Computed values

r2SCAN+rVV10 predicts that C3H2AgN3O2 in P2_1/c, monoclinic has an elastic constant (C11) of 104 GPa, an elastic constant (C12) of 29.9 GPa, an elastic constant (C13) of 17.1 GPa, an elastic constant (C22) of 87.9 GPa, an elastic constant (C23) of 10.2 GPa and an elastic constant (C33) of 34.2 GPa.